According to optB88-vdW//rev-vdW-DF2, the elementary step CH₂CHC* + * → CHCHC* + H* on Ru(0001) (remark: not checked against measurements) has a Δ_rE for separately adsorbed species of -0.18 eV. According to rev-vdW-DF2, the reaction Mo(PhEt)2* + O* → Mo(PhEt)* + cyclo[C(CH2CH3)(O)CHCHCHCHCH]* on Mo(321) (PhEt: ethylbenzene) (remark: this method puts whole depositions too far uphill) has a Δ_rE for separately adsorbed species of 1.06 eV.